First-principles data

HCOOH* → CHOH* + O* on Mo(110) precovered with 5.3 Cl/nm² (1.12 nm² cell) was studied in r²SCAN+rVV10//rev-vdW-DF2 (remark: the same calculation in rev-vdW-DF2 missed its lab check on clean surfaces' barriers; the barrier may be too high, as the path starts above the reactants' lowest state; the layer rearranges into a higher form than its reference, and a lower one may exist), where its Ea,rev (from separately adsorbed products) equals 1.48 eV and its transition-state destabilisation relative to the clean surface, both energies referenced to the gas (positive = less stable) equals 0.72 eV.